Computed values

* FeSe, sheet, -1.5% biaxial strain in its plane: PBE (remark: doubtful) work function Φ 4.34 eV
* SnZrS2Te2, sheet: PBE (remark: doubtful) work function Φ 5.03 eV